DFT results

NaBPO4F [Cc] by DFT (r2SCAN) → E_form -2.60 eV atom⁻¹
Be3Li2KP3 [P63/mmc] by DFT (r2SCAN) → crystallographic density D_x 1.82 g/cm^3, E_hull (compound itself excluded from the hull) 96 meV atom⁻¹, cohesive energy 3.39 eV atom⁻¹, total DOS at the Fermi energy 0.13 per eV per atom
FeHfSi [Pnma] by PBEsol+DMFT at 600 K with a fixed double counting, paramagnetic → E_g (DMFT, paramagnetic) 0.0 eV, m*/m_DFT from DMFT 1.3, coefficient of the T-linear electronic heat capacity per formula unit in DMFT 3.6 mJ/(mol K²), maximum DMFT instantaneous local moment √⟨m_z²⟩ 1.75 μ_B, largest persistent on-site moment along one axis in the paramagnetic DMFT solution 0.2 μ_B
Mg(OH)2·H2O [Cm] by vdW-DF-cx → crystallographic density D_x 1.99 g/cm^3, E_hull (compound itself excluded from the hull) 51 meV atom⁻¹
CrNaF4 [P21/c] by DFT (r2SCAN) → largest altermagnetic splitting between spin-up and spin-down bands 0.04 eV, average altermagnetic spin splitting 0.008 eV, energy of the lowest non-altermagnetic order relative to the lowest altermagnetic order 0.0 meV per magnetic atom
Lu6MnBi2 [P-62m] by DFT (r2SCAN) → net magnetization 0.06 Bohr magnetons per atom
Li2IBr [R3] by DFT-PBE → crystallographic density D_x 2.31 g/cm^3, E_hull (compound itself excluded from the hull) 41 meV atom⁻¹, cohesive energy 2.84 eV atom⁻¹
Rb3As7 [P21] by r2SCAN+rVV10 → net magnetization 0.00 Bohr magnetons per atom